First-principles data

r2SCAN+rVV10 gives SrYTe2 (R-3m) an absorptive part of the interband relative permittivity at 0.5 eV of 0.68, an absorptive part of the interband relative permittivity at 0.75 eV of 0.87, an absorptive part of the interband relative permittivity at 1 eV of 7.7, an absorptive part of the interband relative permittivity at 1.25 eV of 2.8, an absorptive part of the interband relative permittivity at 1.5 eV of 1.9 and an absorptive part of the interband relative permittivity at 2 eV of 1.5.

DFT-r2SCAN gives Sc₂NiS (Cmcm, orthorhombic) an absorptive part of the interband relative permittivity at 0.5 eV of 65, an absorptive part of the interband relative permittivity at 0.75 eV of 36, an absorptive part of the interband relative permittivity at 1 eV of 19, an absorptive part of the interband relative permittivity at 1.25 eV of 18, an absorptive part of the interband relative permittivity at 1.5 eV of 19 and an absorptive part of the interband relative permittivity at 2 eV of 11.

DFT-r2SCAN predicts that Sr₂Pt₄Sn₃Ge (P-4m2, tetragonal) has an absorptive part of the interband relative permittivity at 3 eV of 5.6 and an absorptive part of the interband relative permittivity at 5 eV of 6.6.

r2SCAN+rVV10 gives BaSrPtZn (R3m, rhombohedral) an absorptive part of the interband relative permittivity at 0.5 eV of 79, an absorptive part of the interband relative permittivity at 0.75 eV of 51, an absorptive part of the interband relative permittivity at 1 eV of 24, an absorptive part of the interband relative permittivity at 1.25 eV of 15, an absorptive part of the interband relative permittivity at 1.5 eV of 14 and an absorptive part of the interband relative permittivity at 2 eV of 8.4.

DFT-r2SCAN gives La₂Pt₄AuGa₃ (P-4m2, tetragonal) an absorptive part of the interband relative permittivity at 0.5 eV of 102, an absorptive part of the interband relative permittivity at 0.75 eV of 60, an absorptive part of the interband relative permittivity at 1 eV of 37, an absorptive part of the interband relative permittivity at 1.25 eV of 27, an absorptive part of the interband relative permittivity at 1.5 eV of 19 and an absorptive part of the interband relative permittivity at 2 eV of 13.

DFT-r2SCAN gives CuGa₄Al (I4/mcm, tetragonal) an absorptive part of the interband relative permittivity at 0.5 eV of 114, an absorptive part of the interband relative permittivity at 0.75 eV of 88, an absorptive part of the interband relative permittivity at 1 eV of 98, an absorptive part of the interband relative permittivity at 1.25 eV of 73, an absorptive part of the interband relative permittivity at 1.5 eV of 62 and an absorptive part of the interband relative permittivity at 2 eV of 41.

DFT-r2SCAN predicts that Ni₂RuZnC (P4/mmm, tetragonal) has an absorptive part of the interband relative permittivity at 3 eV of 8.0 and an absorptive part of the interband relative permittivity at 5 eV of 9.3.

DFT-r2SCAN gives Mg₂CuGe (P2₁/m, monoclinic) an absorptive part of the interband relative permittivity at 0.5 eV of 54, an absorptive part of the interband relative permittivity at 0.75 eV of 43, an absorptive part of the interband relative permittivity at 1 eV of 30, an absorptive part of the interband relative permittivity at 1.25 eV of 23, an absorptive part of the interband relative permittivity at 1.5 eV of 18 and an absorptive part of the interband relative permittivity at 2 eV of 20.

DFT-r2SCAN gives Zr2Zn (Cmcm) an absorptive part of the interband relative permittivity at 3 eV of 15 and an absorptive part of the interband relative permittivity at 5 eV of 8.3.

DFT-r2SCAN gives Ra₄Au₃ (C2/m, monoclinic) an absorptive part of the interband relative permittivity at 3 eV of 1.4 and an absorptive part of the interband relative permittivity at 5 eV of 3.9.

DFT-r2SCAN predicts that Nb2RhIr (P4/mmm) has an absorptive part of the interband relative permittivity at 3 eV of 23 and an absorptive part of the interband relative permittivity at 5 eV of 14.

DFT-r2SCAN gives Y8C3O2 (C2/m) an absorptive part of the interband relative permittivity at 3 eV of 6.3 and an absorptive part of the interband relative permittivity at 5 eV of 4.2.

DFT-r2SCAN predicts that Ta₄NiP (P4/mcc, tetragonal) has an absorptive part of the interband relative permittivity at 0.5 eV of 66, an absorptive part of the interband relative permittivity at 0.75 eV of 42, an absorptive part of the interband relative permittivity at 1 eV of 40, an absorptive part of the interband relative permittivity at 1.25 eV of 33, an absorptive part of the interband relative permittivity at 1.5 eV of 36 and an absorptive part of the interband relative permittivity at 2 eV of 28.

DFT-r2SCAN gives Mn₃S₄ (Fd-3m, cubic) an absorptive part of the interband relative permittivity at 3 eV of 8.6 and an absorptive part of the interband relative permittivity at 5 eV of 6.4.

DFT-r2SCAN gives Mg₈Zn (I4/mmm, tetragonal) an absorptive part of the interband relative permittivity at 0.5 eV of 133, an absorptive part of the interband relative permittivity at 0.75 eV of 78, an absorptive part of the interband relative permittivity at 1 eV of 49, an absorptive part of the interband relative permittivity at 1.25 eV of 38, an absorptive part of the interband relative permittivity at 1.5 eV of 21 and an absorptive part of the interband relative permittivity at 2 eV of 8.0.

DFT-r2SCAN gives MgNi₄Bi (F-43m, cubic) an absorptive part of the interband relative permittivity at 3 eV of 13 and an absorptive part of the interband relative permittivity at 5 eV of 9.3.